DFT (r2SCAN) gives self-trapped holes (a peroxide at charge +2) in amorphous InGaZnO4 of low density (5.53 g/cm³) (Fermi level at the conduction band minimum, against the perfect film) (remark: a learned potential made the glass; not checked against measurements, and a related check on crystals missed) a σ of E_f over sites at EF = VBM, q = +2 of 0.48 eV.